DFT results

DFT-r2SCAN predicts that a Bi-for-Te substitution in TiCu₄Te₄ [I4̄2m] (substituted fraction x = 1/16) has a substitution energy of 1.72 eV.

PET-OMat-S (machine-learned potential) predicts that a substitutional Mo impurity in face-centered cubic Au (substituted fraction x = 1/27) has a substitution energy of 1.42 eV.